DFT results

Si(100)-(2×1), with one H on each dimer atom, Sb atom (in C4H12N2Sb; bonded to 2 N, and to Si of the surface) of the adsorbed product of the step Si-H* + Sb(NMe2)3 → Si-Sb(NMe2)2* + HNMe2, coverage 0.85 per nm² / HSE06 ΔSCF on r2SCAN+rVV10 geometries (remark: not checked against measurements; the product may have lower forms; less sure, as electrons probably drifted into a level that the hole pulls down) / core-level Sb 3d5/2 binding-energy shift (relative to Sb bonded to 3 N in gaseous Sb(NMe2)3): -1.45 eV
rutile GeO2, Ge-site Mo (Mo_Ge), charge 0, spin 1, about D2h symmetry, nucleus: O with 2 Ge at 1.86 to 1.88 Å and 1 Mo at 1.99 Å, 1.99 Å from the atom with the most spin, mean of 4 alike / HSE06 hybrid DFT / ¹⁷O HFC principal value Aii (lowest in magnitude): 2.56 MHz / ¹⁷O principal hyperfine coupling constant (middle by magnitude): -2.92 MHz / ¹⁷O HFC principal value Aii (greatest in magnitude): 5.42 MHz / core correction A1c to the ¹⁷O Fermi-contact hyperfine coupling: 1.82 MHz
C2H5 on Br-precovered Mo(110) (5.3 Br/nm²), supercell area of 1.12 nm² / optB88-vdW//rev-vdW-DF2 (remark: the same calculation in rev-vdW-DF2 missed its lab check on clean surfaces; the layer rearranges into a higher form than its reference, and a lower one may exist) / formation energy ΔEf with respect to gaseous CH4 and H2: 1.13 eV / change in adsorption energy relative to the clean surface (positive = weaker binding): 0.64 eV
amorphous 3:2:1 indium-gallium-zinc oxide, In atom (bonded to 7 O; to 6 O without the defect; 2.58 Å from the defect) at interstitial H (charge +1; as a hydroxyl; nearest metals Zn at 2.3 Å, Ga at 2.4 Å, In at 2.6 Å, Ga at 3.0 Å and In at 3.0 Å) / HSE06 on r2SCAN geometries (remark: such values missed their lab check, which had only other elements; a learned potential made the glass; the sign means little, as η is near 1) / C_Q(¹¹⁵In): -73 MHz
amorphous In-Zn oxide (In:Zn = 1:2), In atom (bonded to 6 O; 3.64 Å from the defect) at an O vacancy (charge +2; the missing O was bonded to 2 In and 2 Zn; nearest metals Zn at 1.9 Å, In at 1.9 Å, Zn at 2.0 Å, In at 2.5 Å and Zn at 3.0 Å) / r2SCAN meta-GGA (remark: such values missed their lab check, which had only other elements; a learned potential made the glass) / C_Q(¹¹⁵In): 170 MHz / EFG tensor asymmetry: 0.60
amorphous In-Ga oxide (In:Ga = 1:1), In atom (with a share of the trapped electrons; neighbours O at 2.09, 2.11 and 2.14 Å; nearest metal In at 2.76 Å; 1.99 Å from the defect) at an O vacancy with one H 3.4 Å away (charge -1; as H on metal; the missing O was bonded to 3 In and 1 Ga; the metals nearest to the vacant site are In at 1.5 Å, In at 2.0 Å, Ga at 2.2 Å, In at 3.3 Å and Ga at 3.6 Å) / r2SCAN meta-GGA (remark: such values missed their lab check, which had only other elements; a learned potential made the glass; metals trap two of the electrons, and in HSE06 such forms are almost never as stable as charge +1; the sign means little, as η is near 1) / C_Q(¹¹⁵In): 129 MHz / EFG tensor asymmetry: 0.95
N dangling bond + H, backed by two Si, near the interface of Si3N4 on polar GaN faces, interface 1 between GaN (Ga face, (0001)) and amorphous Si3N4, 5.4 Å into the Si3N4 / HSE06 hybrid DFT (remark: one site in one model) / net spin magnetic moment in charge state 0: 0.00 μ_B
non-crystalline In-Ga oxide of metal composition In:Ga = 3:1, O atom (bonded to 3 In and 1 Ga; 2.97 Å from the defect) at interstitial H (charge -1; as a hydroxyl; nearest metals In at 2.4 Å, Ga at 2.6 Å, In at 2.6 Å, In at 2.7 Å and In at 2.8 Å) / r2SCAN meta-GGA (remark: not checked against measurements; a learned potential made the glass; it may ionize in a larger cell; metals trap two of the electrons, and in HSE06 such forms are almost never as stable as charge +1; without the cell's charged background, about 0.2 eV higher per unit of positive charge; with the core hole its sign may differ) / initial-state contribution to the O 1s binding energy shift from the average over O atoms in the defect-free film: -0.17 eV / ΔEB(O 1s, initial state) with respect to the same site in the defect-free cell: -0.53 eV
hydroxylated m-HfO2(001) surface with 7.6 nm⁻² of bridging OH, reaction O-H* + (O)2GaMe* → (O)3Ga* + CH4 (later ligand exchange; following O-H* + GaMe3 → O-GaMe2* + CH4 and then O-H* + O-GaMe2* → (O)2GaMe* + CH4; the grafted Ga is bonded to three O of the surface), cell area 1.06 nm² / r2SCAN+rVV10 (remark: this method missed its lab check on barriers; a higher saddle may lie on the way; may be largely strain) / activation energy: 2.38 eV / activation barrier for the reverse reaction, starting from the adsorbed products: 0.86 eV
amorphous 1:3:6 indium-gallium-zinc oxide, O atom (bonded to 1 In and 2 Zn; 3.98 Å from the defect) at interstitial H (charge -1; as a hydroxyl; nearest metals Zn at 2.3 Å, Zn at 2.5 Å, Ga at 2.6 Å, Ga at 2.6 Å and Zn at 2.7 Å) / HSE06 on r2SCAN geometries (remark: such values missed their lab check; a learned potential made the glass; it may ionize in a larger cell; metals trap two of the electrons, and in HSE06 such forms are almost never as stable as charge +1) / ¹⁷O QCC (C_Q): 5.46 MHz
an As vacancy near the interface of HfO2 on Ga-terminated GaAs(001), 1.8 Å into the GaAs from interface 1, the upper cation-terminated (001) face of GaAs against HfO2, at a site bonded to 4 Ga / HISS (remark: one site in one model; includes a wider rearrangement of the stack; not converged with the cell's size; the same calculation in HSE06 missed its lab check) / effective U for charge state -1: 0.81 eV
ZrO2 (polar orthorhombic, Pca2_1) with Ca on 3.12% of cation sites and O-site vacancies of which 1.56% of O sites are compensating and 3.12% uncompensated, 0 GPa, one Zr31CaO61 quasirandom supercell, lowest of the unconstrained ferroelectric switching paths found, 32 formula units / HSE06 on r2SCAN+rVV10 geometries / computed electronic band gap (at the transition state): 2.1 eV
monoclinic Ga2O3, defect pair of Ga-site Li and O-site C (Li_Ga–C_O), charge +1, spin 1/2, on the Ga site with 6 O at a mean 2.00 Å and the O site with 4 Ga at a mean 2.01 Å, about Cs symmetry, nucleus: Li with 3 O at 1.78 to 1.92 Å and 1 C at 2.11 Å, part of the defect, 2.11 Å from the atom with the most spin / PBEsol on HSE06 geometries (remark: this charge is never the stable one) / a_iso(⁷Li): 18.5 MHz / anisotropic ⁷Li hyperfine constant b (A∥ = a + 2b): 3.77 MHz / ⁷Li quadrupolar coupling constant CQ: -0.26 MHz / local spin population from Voronoi analysis: 0.050 electrons
interstitial hydrogen in amorphous indium tungsten oxide (In:W = 5:1), q = -1, hydroxyl site: O coordinated by In (2.22 Å), In (2.28 Å), In (2.29 Å), next O 1.92 Å away from H / r2SCAN meta-GGA (remark: a learned potential made the glass; this method's wavenumbers just missed their lab check) / ω(O-H), harmonic stretch: 3411 cm^-1 / R_O-H: 0.981 Å / Bader charge of H: 0.60 e
V2N (P-31m), Fe migration by the vacancy mechanism, on V's site, paired with a vacancy of V / PBEsol on r2SCAN geometries / magnetic moment of Fe in the lowest-energy state: 0.7 μ_B
4H-SiC (P63mc), Cd on Si's site, 4H polytype, charge 0, spin 1, on the hexagonal site of Si, about Cs symmetry, nucleus: Cd with 4 C at 2.11 to 2.20 Å, part of the defect, 2.18 Å from the atom with the most spin / HSE06 hybrid DFT (remark: the isotropic part lacks core polarization) / Fermi contact coupling constant of ¹¹¹Cd: 327 MHz / anisotropic ¹¹¹Cd hyperfine coupling constant b (A∥ = a + 2b): 42.2 MHz